Computed values

PET-OMAD-S (machine-learned potential) gives Na2CdSiS4 [I-42m] a shear modulus (Hill average) of 15.44 GPa, a Young's modulus (Hill average) of 39.92 GPa, an elastic constant C11 of 46.95 GPa, an elastic constant C12 of 21.53 GPa, an elastic constant C13 of 13.19 GPa and an elastic constant C33 of 113.3 GPa.